DFT results

RPBE//rev-vdW-DF2 run on the reaction MoO(C6H6)* → MoO* + C6H6* on Mo(110) (remark: the saddle has no imaginary mode on a rigid slab) finished: activation barrier from the adsorbed reactant = 0.57 eV